Relaxed structures from a DFT study of Br at the coincidence interface of Cu(111) with bcc Ta(110)

They can include metastable forms and reference structures, such as a clean host or a free molecule. Learned potentials proposed many of the starting structures, and made any amorphous part.

A periodic cell (BrCu97Ta40), relaxed in r2SCAN with the first 24 atoms held:
138
Lattice="7.5846 4.379 0 -2.5282 8.7579 0 0.9129 1.7468 23.9855" pbc="T T T"
Ta 0.338 3.872 20.048
Ta 3.619 4.77 20.002
Ta 6.896 5.652 20.015
Ta 4.634 7.392 20.05
Ta -0.975 8.268 20.037
Ta 0.043 10.903 19.997
Ta 3.338 11.817 20.033
Ta 1.357 6.507 20.109
Ta 2.33 9.189 20.098
Ta 5.619 10.016 20.083
Cu 1.108 2.26 22.237
Cu 2.27 4.449 22.222
Cu 5.094 4.63 22.236
Cu 1.385 11.192 22.22
Cu 3.554 6.615 22.31
Cu 6.22 6.824 22.319
Cu 0.084 9.008 22.298
Cu 5.026 13.202 22.303
Cu 4.904 8.844 22.408
Cu 3.815 10.988 22.425
Cu 6.289 11.154 22.401
Cu 7.389 9.021 22.455
Cu 1.112 6.769 22.619
Cu 2.482 8.844 22.604
Cu 2.818 2.072 0.329
Cu 0.258 2.025 0.404
Cu 4.075 4.23 0.395
Cu 6.598 4.22 0.384
Cu -0.962 8.654 0.37
Cu 2.816 10.798 0.409
Cu 5.361 10.822 0.449
Cu 1.53 4.187 0.488
Cu 2.814 6.361 0.542
Cu 5.32 6.402 0.5
Cu 1.543 8.633 0.498
Cu 4.085 8.582 0.504
Cu -1.02 4.223 0.586
Cu 0.255 6.442 0.592
Cu 1.572 1.313 2.45
Cu 0.283 3.468 2.54
Cu 2.833 3.484 2.48
Cu 5.361 3.49 2.47
Cu 4.079 5.655 2.543
Cu 6.622 5.67 2.494
Cu 2.794 7.848 2.547
Cu 1.552 10.069 2.49
Cu 4.071 10.053 2.51
Cu 5.356 12.259 2.475
Cu 1.532 5.65 2.568
Cu -1.01 5.673 2.591
Cu 5.315 7.846 2.583
Cu 0.271 7.878 2.551
Cu 0.317 0.559 4.535
Cu 1.573 2.745 4.543
Cu 4.103 2.744 4.532
Cu 5.365 4.933 4.548
Cu 4.096 11.494 4.547
Cu 0.264 4.916 4.614
Cu 2.813 4.923 4.582
Cu -0.994 7.119 4.611
Cu 1.532 7.094 4.606
Cu 4.055 7.107 4.619
Cu 6.609 7.117 4.582
Cu 0.294 9.308 4.559
Cu 2.809 9.289 4.571
Cu 5.314 9.297 4.636
Cu 0.314 2.012 6.589
Cu 2.839 1.984 6.574
Cu 1.543 4.192 6.624
Cu 4.101 4.186 6.573
Cu 6.643 4.181 6.573
Cu 5.358 6.387 6.614
Cu 1.551 8.518 6.632
Cu 2.839 10.716 6.584
Cu 0.26 6.361 6.673
Cu 2.796 6.361 6.686
Cu 4.058 8.537 6.721
Cu -0.97 8.558 6.654
Cu 6.592 8.559 6.687
Cu 5.33 10.735 6.701
Cu 2.824 3.458 8.575
Cu 4.13 5.643 8.624
Cu 6.66 5.644 8.589
Cu 1.565 9.933 8.593
Cu -0.973 10.041 8.65
Cu 2.841 12.149 8.55
Cu 0.313 3.458 8.713
Cu 1.533 5.623 8.748
Cu 0.292 7.803 8.738
Cu 5.322 12.186 8.728
Cu -0.965 5.635 8.785
Cu 5.376 7.818 8.781
Cu 4.067 9.96 8.809
Cu 2.817 7.775 8.853
Cu 5.562 4.756 10.528
Cu 1.557 11.355 10.472
Cu 1.627 2.76 10.75
Cu 0.194 9.37 10.706
Cu 6.721 6.963 10.775
Cu -1.027 7.192 10.838
Cu 5.368 13.634 10.775
Cu 0.249 4.8 10.893
Cu 1.374 7.074 10.948
Cu 5.439 9.447 10.932
Cu 3.956 11.361 10.891
Cu 4.33 7.39 10.995
Cu 2.637 9.19 10.984
Br 3.313 5.144 11.354
Ta 0.929 1.739 13.103
Ta 5.353 5.323 13.128
Ta 0.723 8.754 13.148
Ta 1.783 11.35 13.058
Ta 5.02 12.25 13.131
Ta 1.84 4.332 13.229
Ta -0.297 6.153 13.182
Ta 6.269 7.942 13.156
Ta 3.997 9.633 13.191
Ta 2.928 7.061 13.255
Ta 3.611 4.801 15.43
Ta 6.901 5.686 15.432
Ta -0.944 8.307 15.444
Ta 0.067 10.934 15.388
Ta 3.352 11.825 15.418
Ta 0.299 3.932 15.49
Ta 1.327 6.562 15.504
Ta 4.612 7.438 15.467
Ta 2.343 9.202 15.472
Ta 5.62 10.069 15.482
Ta 0.957 1.72 17.722
Ta 1.97 4.353 17.747
Ta 5.241 5.225 17.727
Ta 1.704 11.352 17.722
Ta -0.308 6.098 17.804
Ta 2.966 6.992 17.795
Ta 6.251 7.852 17.772
Ta 0.696 8.727 17.778
Ta 3.979 9.618 17.799
Ta 4.996 12.234 17.751

A periodic cell (BrCu97Ta40), relaxed in r2SCAN with the first 24 atoms held:
138
Lattice="7.5846 4.379 0 -2.5282 8.7579 0 0.9129 1.7468 23.9855" pbc="T T T"
Ta 0.338 3.872 20.048
Ta 3.619 4.77 20.002
Ta 6.896 5.652 20.015
Ta 4.634 7.392 20.05
Ta -0.975 8.268 20.037
Ta 0.043 10.903 19.997
Ta 3.338 11.817 20.033
Ta 1.357 6.507 20.109
Ta 2.33 9.189 20.098
Ta 5.619 10.016 20.083
Cu 1.108 2.26 22.237
Cu 2.27 4.449 22.222
Cu 5.094 4.63 22.236
Cu 1.385 11.192 22.22
Cu 3.554 6.615 22.31
Cu 6.22 6.824 22.319
Cu 0.084 9.008 22.298
Cu 5.026 13.202 22.303
Cu 4.904 8.844 22.408
Cu 3.815 10.988 22.425
Cu 6.289 11.154 22.401
Cu 7.389 9.021 22.455
Cu 1.112 6.769 22.619
Cu 2.482 8.844 22.604
Cu 2.823 2.114 0.326
Cu 0.265 2.068 0.407
Cu 4.078 4.273 0.392
Cu 6.603 4.261 0.385
Cu -0.955 8.697 0.365
Cu 2.821 10.838 0.408
Cu 5.364 10.865 0.445
Cu 1.537 4.235 0.495
Cu 5.324 6.444 0.5
Cu 4.091 8.628 0.509
Cu 1.547 8.672 0.497
Cu -1.017 4.265 0.587
Cu 2.819 6.41 0.55
Cu 0.257 6.486 0.593
Cu 1.584 1.391 2.45
Cu 0.295 3.549 2.543
Cu 2.846 3.564 2.481
Cu 5.369 3.567 2.468
Cu 4.092 5.735 2.543
Cu 6.633 5.748 2.493
Cu 1.562 10.148 2.492
Cu 4.078 10.131 2.514
Cu 5.366 12.335 2.473
Cu 1.54 5.736 2.571
Cu -1.005 5.751 2.587
Cu 2.801 7.933 2.556
Cu 5.325 7.923 2.583
Cu 0.277 7.96 2.556
Cu 0.335 0.67 4.53
Cu 1.594 2.858 4.541
Cu 4.118 2.856 4.543
Cu 5.381 5.044 4.547
Cu 4.107 11.605 4.55
Cu 0.276 5.038 4.61
Cu 2.827 5.042 4.569
Cu -0.979 7.229 4.615
Cu 1.54 7.222 4.62
Cu 4.071 7.22 4.611
Cu 6.625 7.229 4.582
Cu 0.314 9.428 4.572
Cu 2.82 9.409 4.594
Cu 5.327 9.408 4.629
Cu 2.861 2.139 6.61
Cu 0.346 2.154 6.576
Cu 1.565 4.346 6.602
Cu 4.106 4.345 6.564
Cu 6.667 4.326 6.566
Cu 5.369 6.526 6.62
Cu -0.934 8.709 6.64
Cu 2.849 10.875 6.623
Cu 0.286 6.514 6.703
Cu 2.81 6.517 6.664
Cu 1.567 8.688 6.687
Cu 4.077 8.676 6.7
Cu 6.609 8.708 6.675
Cu 5.353 10.879 6.684
Cu 5.385 3.637 8.549
Cu 0.338 3.63 8.649
Cu 2.825 3.656 8.589
Cu 4.093 5.832 8.639
Cu 6.699 5.806 8.566
Cu 1.586 1.434 8.671
Cu 1.58 5.802 8.749
Cu 4.11 10.133 8.742
Cu 1.591 10.172 8.711
Cu 5.383 12.358 8.688
Cu -0.951 5.821 8.806
Cu 0.318 8.004 8.789
Cu 2.841 7.962 8.836
Cu 5.387 7.995 8.773
Cu 5.432 5.208 10.496
Cu 3.991 3.095 10.561
Cu 1.638 2.954 10.747
Cu 6.799 7.178 10.699
Cu 5.362 13.809 10.741
Cu 0.385 4.977 10.825
Cu 0.242 9.612 10.803
Cu 2.988 5.227 10.852
Cu 1.477 7.106 10.93
Cu -0.908 7.374 10.902
Cu 4.306 7.361 10.989
Cu 2.592 9.158 11.008
Cu 5.574 9.447 10.963
Br 3.682 11.356 11.335
Ta 0.975 1.687 13.096
Ta 1.936 4.301 13.112
Ta 5.16 5.186 13.063
Ta 6.23 7.782 13.143
Ta 1.608 11.216 13.132
Ta -0.339 6.015 13.183
Ta 2.948 6.906 13.186
Ta 0.684 8.603 13.168
Ta 5.105 12.229 13.226
Ta 4.027 9.477 13.261
Ta 0.313 3.86 15.436
Ta 3.603 4.718 15.409
Ta 6.889 5.614 15.39
Ta 0.057 10.862 15.43
Ta 3.347 11.747 15.437
Ta 1.329 6.475 15.482
Ta 4.612 7.34 15.462
Ta -0.933 8.238 15.492
Ta 2.342 9.106 15.479
Ta 5.625 9.985 15.5
Ta 0.951 1.693 17.722
Ta 1.967 4.323 17.736
Ta 5.243 5.197 17.718
Ta 1.705 11.324 17.731
Ta -0.315 6.057 17.804
Ta 2.966 6.95 17.79
Ta 6.258 7.815 17.768
Ta 0.7 8.69 17.786
Ta 3.982 9.576 17.804
Ta 4.992 12.204 17.759

A periodic cell (BrCu97Ta40), relaxed in r2SCAN with the first 24 atoms held:
138
Lattice="7.5846 4.379 0 -2.5282 8.7579 0 0.9129 1.7468 23.9855" pbc="T T T"
Ta 0.338 3.872 20.048
Ta 3.619 4.77 20.002
Ta 6.896 5.652 20.015
Ta 4.634 7.392 20.05
Ta -0.975 8.268 20.037
Ta 0.043 10.903 19.997
Ta 3.338 11.817 20.033
Ta 1.357 6.507 20.109
Ta 2.33 9.189 20.098
Ta 5.619 10.016 20.083
Cu 1.108 2.26 22.237
Cu 2.27 4.449 22.222
Cu 5.094 4.63 22.236
Cu 1.385 11.192 22.22
Cu 3.554 6.615 22.31
Cu 6.22 6.824 22.319
Cu 0.084 9.008 22.298
Cu 5.026 13.202 22.303
Cu 4.904 8.844 22.408
Cu 3.815 10.988 22.425
Cu 6.289 11.154 22.401
Cu 7.389 9.021 22.455
Cu 1.112 6.769 22.619
Cu 2.482 8.844 22.604
Cu 2.832 2.094 0.326
Cu 0.272 2.046 0.406
Cu 6.613 4.241 0.386
Cu 4.086 4.252 0.396
Cu -0.945 8.676 0.364
Cu 2.831 10.818 0.407
Cu 5.378 10.845 0.445
Cu 1.544 4.213 0.493
Cu 2.828 6.386 0.548
Cu 5.333 6.423 0.501
Cu 4.099 8.604 0.506
Cu 1.558 8.653 0.498
Cu -1.007 4.244 0.589
Cu 0.27 6.463 0.597
Cu 1.601 1.354 2.448
Cu 0.308 3.509 2.543
Cu 2.86 3.524 2.482
Cu 5.387 3.529 2.468
Cu 4.106 5.695 2.549
Cu 6.648 5.71 2.496
Cu 1.582 10.111 2.492
Cu 4.1 10.093 2.507
Cu 5.387 12.3 2.471
Cu -0.982 5.712 2.593
Cu 1.559 5.694 2.577
Cu 0.301 7.924 2.552
Cu 2.82 7.891 2.554
Cu 5.341 7.883 2.584
Cu 0.359 0.617 4.529
Cu 1.608 2.804 4.541
Cu 4.142 2.806 4.538
Cu 4.14 11.554 4.539
Cu 0.304 4.975 4.62
Cu 2.853 4.979 4.585
Cu 5.404 4.988 4.553
Cu -0.941 7.176 4.606
Cu 1.571 7.162 4.622
Cu 4.095 7.16 4.621
Cu 6.643 7.172 4.591
Cu 0.339 9.374 4.569
Cu 2.851 9.352 4.58
Cu 5.356 9.351 4.628
Cu 0.363 2.083 6.586
Cu 2.88 2.083 6.582
Cu 1.597 4.267 6.628
Cu 4.152 4.269 6.599
Cu 6.7 4.259 6.569
Cu 5.395 6.451 6.641
Cu -0.91 8.633 6.641
Cu 2.893 10.808 6.588
Cu 0.326 6.431 6.705
Cu 2.852 6.422 6.679
Cu 1.602 8.614 6.661
Cu 4.118 8.611 6.699
Cu 6.644 8.633 6.688
Cu 5.405 10.815 6.662
Cu 2.875 3.572 8.616
Cu 6.719 5.723 8.592
Cu -0.914 10.12 8.644
Cu 1.611 10.112 8.611
Cu 2.93 12.262 8.565
Cu 0.377 3.534 8.683
Cu 4.168 5.738 8.716
Cu 4.16 10.065 8.72
Cu 5.406 12.26 8.703
Cu -0.901 5.72 8.803
Cu 1.625 5.701 8.796
Cu 0.354 7.902 8.762
Cu 2.885 7.859 8.755
Cu 5.428 7.918 8.794
Cu 4.161 2.954 10.53
Cu 5.558 4.912 10.578
Cu 6.846 7.052 10.737
Cu 0.197 9.518 10.709
Cu 5.405 13.704 10.749
Cu 1.75 2.889 10.779
Cu 4.083 11.485 10.799
Cu 0.372 4.811 10.877
Cu 3.078 5.095 10.916
Cu -0.966 7.269 10.876
Cu 5.552 9.426 10.947
Cu 1.412 6.894 10.976
Cu 4.46 7.13 10.984
Br 2.515 9.059 11.368
Ta 0.924 1.724 13.088
Ta 1.918 4.339 13.148
Ta 5.186 5.2 13.089
Ta 1.623 11.343 13.077
Ta 5.006 12.239 13.136
Ta -0.354 6.051 13.178
Ta 2.967 6.927 13.217
Ta 6.214 7.836 13.154
Ta 0.59 8.634 13.208
Ta 4.073 9.634 13.256
Ta 0.306 3.889 15.447
Ta 3.591 4.755 15.414
Ta 6.87 5.651 15.401
Ta 0.052 10.89 15.404
Ta 3.333 11.782 15.411
Ta 1.318 6.517 15.476
Ta 4.596 7.39 15.477
Ta -0.978 8.269 15.471
Ta 2.327 9.151 15.485
Ta 5.625 10.024 15.515
Ta 0.951 1.708 17.722
Ta 1.958 4.335 17.741
Ta 5.239 5.209 17.725
Ta 1.695 11.34 17.726
Ta 4.987 12.221 17.749
Ta -0.316 6.075 17.806
Ta 2.962 6.966 17.791
Ta 6.248 7.828 17.768
Ta 0.693 8.709 17.779
Ta 3.969 9.599 17.8

A periodic cell (BrCu97Ta40), relaxed in r2SCAN with the first 24 atoms held:
138
Lattice="7.5846 4.379 0 -2.5282 8.7579 0 0.9129 1.7468 23.9855" pbc="T T T"
Ta 0.338 3.872 20.048
Ta 3.619 4.77 20.002
Ta 6.896 5.652 20.015
Ta 4.634 7.392 20.05
Ta -0.975 8.268 20.037
Ta 0.043 10.903 19.997
Ta 3.338 11.817 20.033
Ta 1.357 6.507 20.109
Ta 2.33 9.189 20.098
Ta 5.619 10.016 20.083
Cu 1.108 2.26 22.237
Cu 2.27 4.449 22.222
Cu 5.094 4.63 22.236
Cu 1.385 11.192 22.22
Cu 3.554 6.615 22.31
Cu 6.22 6.824 22.319
Cu 0.084 9.008 22.298
Cu 5.026 13.202 22.303
Cu 4.904 8.844 22.408
Cu 3.815 10.988 22.425
Cu 6.289 11.154 22.401
Cu 7.389 9.021 22.455
Cu 1.112 6.769 22.619
Cu 2.482 8.844 22.604
Cu 2.808 2.094 0.331
Cu 0.25 2.049 0.406
Cu 6.588 4.244 0.388
Cu 4.065 4.252 0.394
Cu -0.973 8.676 0.37
Cu 2.806 10.819 0.409
Cu 5.35 10.847 0.447
Cu 1.523 4.213 0.494
Cu 2.806 6.386 0.546
Cu 5.312 6.425 0.499
Cu 4.076 8.607 0.506
Cu 1.532 8.654 0.495
Cu -1.03 4.248 0.585
Cu 0.245 6.468 0.591
Cu 1.552 1.354 2.455
Cu 0.268 3.512 2.542
Cu 2.816 3.526 2.484
Cu 5.34 3.529 2.471
Cu 4.065 5.698 2.542
Cu 6.606 5.712 2.498
Cu 2.776 7.893 2.548
Cu 1.532 10.107 2.493
Cu 4.052 10.096 2.511
Cu 5.336 12.3 2.481
Cu -1.029 5.719 2.587
Cu 1.516 5.699 2.569
Cu 0.25 7.926 2.555
Cu 5.299 7.888 2.578
Cu 0.289 0.614 4.544
Cu 1.548 2.803 4.549
Cu 4.072 2.797 4.539
Cu 5.341 4.989 4.549
Cu 0.245 4.986 4.605
Cu 2.79 4.986 4.574
Cu -1.02 7.178 4.621
Cu 1.503 7.168 4.612
Cu 4.032 7.169 4.609
Cu 6.585 7.178 4.58
Cu 0.261 9.375 4.576
Cu 2.781 9.351 4.579
Cu 5.289 9.36 4.624
Cu 4.064 11.551 4.552
Cu 0.279 2.079 6.59
Cu 2.796 2.07 6.621
Cu 6.607 4.248 6.585
Cu 1.518 4.274 6.615
Cu 4.065 4.253 6.567
Cu 5.318 6.453 6.608
Cu 6.572 8.649 6.648
Cu 2.795 10.791 6.604
Cu 0.237 6.443 6.698
Cu 2.76 6.446 6.66
Cu -1.008 8.631 6.671
Cu 1.502 8.623 6.652
Cu 4.023 8.624 6.7
Cu 5.294 10.809 6.701
Cu 2.774 3.578 8.612
Cu 4.057 5.724 8.609
Cu 6.595 5.712 8.595
Cu 2.798 12.23 8.559
Cu 1.492 1.361 8.681
Cu 0.275 3.553 8.657
Cu 5.348 7.923 8.682
Cu 1.514 10.069 8.68
Cu 5.284 12.26 8.747
Cu -0.995 5.726 8.789
Cu 1.528 5.731 8.777
Cu 0.249 7.911 8.77
Cu 2.747 7.891 8.771
Cu 4.028 10.053 8.832
Cu 5.358 4.847 10.506
Cu 3.979 2.869 10.574
Cu 6.818 7.055 10.683
Cu 1.607 2.867 10.759
Cu 2.897 5.067 10.801
Cu 0.12 9.483 10.759
Cu 5.222 13.675 10.809
Cu 0.322 4.902 10.868
Cu 1.375 7.111 10.947
Cu -1.03 7.339 10.882
Cu 3.872 11.46 10.93
Cu 2.508 9.38 10.956
Cu 5.498 9.633 10.968
Br 4.471 7.421 11.385
Ta 0.97 1.694 13.097
Ta 1.943 4.317 13.133
Ta 5.327 5.184 13.072
Ta 1.756 11.328 13.09
Ta -0.281 6.117 13.176
Ta 6.359 7.912 13.204
Ta 0.737 8.705 13.16
Ta 3.98 9.611 13.213
Ta 5.033 12.202 13.163
Ta 2.877 6.918 13.26
Ta 3.622 4.761 15.401
Ta 6.903 5.653 15.406
Ta 0.082 10.892 15.401
Ta 3.363 11.784 15.424
Ta 0.345 3.898 15.466
Ta 1.327 6.523 15.519
Ta 4.627 7.394 15.476
Ta -0.939 8.275 15.456
Ta 2.356 9.154 15.488
Ta 5.631 10.027 15.473
Ta 0.958 1.702 17.723
Ta 1.974 4.335 17.735
Ta 5.25 5.208 17.722
Ta 1.705 11.34 17.728
Ta -0.31 6.079 17.806
Ta 2.978 6.968 17.792
Ta 6.261 7.831 17.766
Ta 0.707 8.712 17.78
Ta 3.984 9.601 17.801
Ta 5.002 12.22 17.756

A periodic cell (BrCu97Ta40), relaxed in r2SCAN with the first 24 atoms held:
138
Lattice="7.5846 4.379 0 -2.5282 8.7579 0 0.9129 1.7468 23.9855" pbc="T T T"
Ta 0.338 3.872 20.048
Ta 3.619 4.77 20.002
Ta 6.896 5.652 20.015
Ta 4.634 7.392 20.05
Ta -0.975 8.268 20.037
Ta 0.043 10.903 19.997
Ta 3.338 11.817 20.033
Ta 1.357 6.507 20.109
Ta 2.33 9.189 20.098
Ta 5.619 10.016 20.083
Cu 1.108 2.26 22.237
Cu 2.27 4.449 22.222
Cu 5.094 4.63 22.236
Cu 1.385 11.192 22.22
Cu 3.554 6.615 22.31
Cu 6.22 6.824 22.319
Cu 0.084 9.008 22.298
Cu 5.026 13.202 22.303
Cu 4.904 8.844 22.408
Cu 3.815 10.988 22.425
Cu 6.289 11.154 22.401
Cu 7.389 9.021 22.455
Cu 1.112 6.769 22.619
Cu 2.482 8.844 22.604
Cu 2.832 2.08 0.33
Cu 0.273 2.031 0.406
Cu 4.087 4.236 0.395
Cu 6.613 4.226 0.386
Cu -0.944 8.662 0.364
Cu 2.832 10.803 0.41
Cu 5.379 10.829 0.445
Cu 1.545 4.196 0.491
Cu 2.828 6.369 0.545
Cu 5.335 6.408 0.501
Cu 1.559 8.639 0.499
Cu 4.102 8.588 0.505
Cu -1.005 4.228 0.589
Cu 0.273 6.45 0.596
Cu 1.601 1.324 2.449
Cu 0.31 3.479 2.544
Cu 2.86 3.496 2.486
Cu 5.387 3.502 2.47
Cu 4.106 5.666 2.547
Cu 6.647 5.681 2.494
Cu 1.584 10.082 2.492
Cu 4.104 10.066 2.507
Cu 5.389 12.271 2.47
Cu -0.977 5.685 2.589
Cu 1.56 5.663 2.574
Cu 0.302 7.896 2.556
Cu 2.824 7.861 2.55
Cu 5.344 7.853 2.586
Cu 0.356 0.578 4.526
Cu 1.613 2.758 4.546
Cu 4.144 2.763 4.539
Cu 4.139 11.514 4.537
Cu 0.307 4.931 4.621
Cu 2.853 4.938 4.589
Cu 5.402 4.948 4.557
Cu -0.943 7.134 4.608
Cu 1.577 7.114 4.614
Cu 4.098 7.118 4.623
Cu 6.645 7.126 4.591
Cu 0.341 9.334 4.568
Cu 2.857 9.311 4.572
Cu 5.365 9.312 4.622
Cu 0.365 2.03 6.594
Cu 2.894 2.025 6.605
Cu 1.603 4.196 6.629
Cu 4.15 4.214 6.6
Cu 6.698 4.207 6.567
Cu 5.398 6.395 6.65
Cu -0.919 8.591 6.622
Cu 1.613 8.552 6.635
Cu 2.892 10.749 6.586
Cu 0.324 6.375 6.688
Cu 2.862 6.373 6.693
Cu 4.134 8.563 6.687
Cu 6.646 8.57 6.688
Cu 5.388 10.754 6.673
Cu 2.899 3.511 8.648
Cu 6.728 5.653 8.601
Cu 1.636 9.977 8.619
Cu 2.932 12.201 8.55
Cu 0.375 3.465 8.716
Cu 1.623 5.619 8.728
Cu 4.175 5.669 8.743
Cu 0.332 7.859 8.687
Cu -0.906 10.069 8.652
Cu 5.401 12.203 8.694
Cu -0.914 5.644 8.778
Cu 2.907 7.811 8.758
Cu 5.439 7.836 8.796
Cu 4.129 9.982 8.766
Cu 1.703 11.461 10.5
Cu 5.606 4.806 10.589
Cu 0.305 9.472 10.695
Cu 1.781 2.851 10.804
Cu 6.831 6.906 10.784
Cu -1.061 7.173 10.813
Cu 4.061 11.393 10.84
Cu 5.487 13.643 10.752
Cu 0.212 4.659 10.913
Cu 2.775 9.235 10.888
Cu 5.406 9.349 10.922
Cu 3.257 4.871 10.973
Cu 4.418 7.132 10.974
Br 1.377 6.769 11.359
Ta 1.652 11.357 13.047
Ta 0.926 1.751 13.099
Ta 5.212 5.258 13.094
Ta 4.976 12.27 13.127
Ta 1.899 4.349 13.171
Ta -0.429 6.076 13.247
Ta 6.207 7.876 13.154
Ta 0.66 8.76 13.163
Ta 3.967 9.636 13.191
Ta 3.034 7.004 13.262
Ta 0.295 3.92 15.446
Ta 3.586 4.787 15.431
Ta 6.881 5.673 15.411
Ta -0.964 8.299 15.442
Ta 0.047 10.924 15.389
Ta 3.322 11.811 15.409
Ta 1.313 6.547 15.501
Ta 4.608 7.42 15.501
Ta 2.319 9.183 15.465
Ta 5.583 10.051 15.498
Ta 0.947 1.715 17.722
Ta 1.956 4.346 17.744
Ta 5.237 5.217 17.727
Ta 1.695 11.352 17.722
Ta 4.991 12.234 17.749
Ta -0.321 6.091 17.807
Ta 2.957 6.982 17.796
Ta 6.25 7.842 17.772
Ta 0.69 8.724 17.775
Ta 3.965 9.612 17.791

A periodic cell (BrCu97Ta40), relaxed in r2SCAN with the first 24 atoms held:
138
Lattice="7.5846 4.379 0 -2.5282 8.7579 0 0.9129 1.7468 23.9855" pbc="T T T"
Ta 0.338 3.872 20.048
Ta 3.619 4.77 20.002
Ta 6.896 5.652 20.015
Ta 4.634 7.392 20.05
Ta -0.975 8.268 20.037
Ta 0.043 10.903 19.997
Ta 3.338 11.817 20.033
Ta 1.357 6.507 20.109
Ta 2.33 9.189 20.098
Ta 5.619 10.016 20.083
Cu 1.108 2.26 22.237
Cu 2.27 4.449 22.222
Cu 5.094 4.63 22.236
Cu 1.385 11.192 22.22
Cu 3.554 6.615 22.31
Cu 6.22 6.824 22.319
Cu 0.084 9.008 22.298
Cu 5.026 13.202 22.303
Cu 4.904 8.844 22.408
Cu 3.815 10.988 22.425
Cu 6.289 11.154 22.401
Cu 7.389 9.021 22.455
Cu 1.112 6.769 22.619
Cu 2.482 8.844 22.604
Cu 2.808 2.11 0.331
Cu 0.25 2.066 0.409
Cu 4.064 4.269 0.396
Cu 6.589 4.259 0.388
Cu -0.972 8.694 0.365
Cu 2.806 10.834 0.408
Cu 5.351 10.863 0.445
Cu 1.524 4.231 0.496
Cu 5.312 6.441 0.499
Cu 4.078 8.623 0.506
Cu 1.533 8.671 0.495
Cu -1.028 4.263 0.584
Cu 2.807 6.405 0.55
Cu 0.245 6.485 0.589
Cu 1.553 1.383 2.458
Cu 0.271 3.542 2.545
Cu 2.816 3.555 2.487
Cu 5.34 3.557 2.473
Cu 4.067 5.729 2.544
Cu 6.605 5.74 2.499
Cu 2.777 7.929 2.549
Cu 1.533 10.141 2.497
Cu 4.053 10.125 2.51
Cu 5.337 12.329 2.478
Cu -1.027 5.747 2.582
Cu 1.517 5.731 2.571
Cu 5.302 7.918 2.576
Cu 0.25 7.958 2.55
Cu 0.286 0.656 4.544
Cu 1.551 2.843 4.554
Cu 4.069 2.845 4.551
Cu 0.244 5.028 4.605
Cu 2.793 5.028 4.577
Cu 5.338 5.026 4.55
Cu -1.018 7.223 4.609
Cu 1.507 7.218 4.606
Cu 4.033 7.214 4.604
Cu 6.587 7.218 4.578
Cu 0.265 9.416 4.584
Cu 2.782 9.401 4.588
Cu 5.291 9.402 4.619
Cu 4.064 11.593 4.552
Cu 0.283 2.132 6.591
Cu 2.799 2.123 6.633
Cu 1.518 4.325 6.61
Cu 4.06 4.319 6.599
Cu 6.602 4.299 6.59
Cu 5.316 6.499 6.593
Cu 2.785 10.865 6.612
Cu 0.249 6.511 6.664
Cu 2.762 6.508 6.654
Cu -1.008 8.687 6.667
Cu 1.516 8.682 6.681
Cu 4.025 8.676 6.694
Cu 6.564 8.693 6.651
Cu 5.294 10.872 6.682
Cu 2.759 3.644 8.625
Cu 5.321 3.561 8.607
Cu 4.035 5.825 8.632
Cu 6.606 5.772 8.573
Cu 1.495 1.416 8.689
Cu 0.258 3.612 8.663
Cu -0.985 5.804 8.701
Cu 1.522 5.801 8.731
Cu 5.329 7.957 8.693
Cu 1.516 10.149 8.713
Cu 0.265 7.985 8.77
Cu 2.792 7.968 8.838
Cu 4.006 10.139 8.752
Cu 5.291 12.317 8.764
Cu 5.311 5.072 10.508
Cu 3.928 2.969 10.609
Cu 6.691 7.082 10.677
Cu 1.52 2.911 10.758
Cu 0.447 4.987 10.805
Cu 2.925 5.156 10.831
Cu 0.132 9.616 10.799
Cu 5.197 13.713 10.818
Cu 1.521 7.182 10.93
Cu 4.195 7.293 10.893
Cu -0.883 7.485 10.911
Cu 3.744 11.635 10.927
Cu 2.528 9.389 10.975
Br 5.586 9.724 11.361
Ta 0.971 1.664 13.11
Ta 1.97 4.285 13.123
Ta 5.279 5.176 13.051
Ta 1.737 11.279 13.102
Ta -0.22 6.091 13.241
Ta 2.984 6.91 13.19
Ta 6.284 7.771 13.163
Ta 0.746 8.667 13.16
Ta 5.042 12.202 13.169
Ta 3.918 9.545 13.266
Ta 0.332 3.866 15.437
Ta 3.629 4.73 15.402
Ta 6.905 5.619 15.394
Ta 0.072 10.87 15.413
Ta 3.368 11.756 15.444
Ta 1.364 6.494 15.496
Ta 4.631 7.362 15.458
Ta -0.929 8.246 15.45
Ta 2.345 9.126 15.511
Ta 5.638 9.999 15.496
Ta 0.96 1.696 17.725
Ta 1.969 4.322 17.736
Ta 5.249 5.196 17.721
Ta 1.707 11.331 17.732
Ta -0.304 6.063 17.806
Ta 2.98 6.954 17.782
Ta 6.264 7.817 17.764
Ta 0.702 8.698 17.784
Ta 3.989 9.587 17.806
Ta 5.006 12.211 17.759
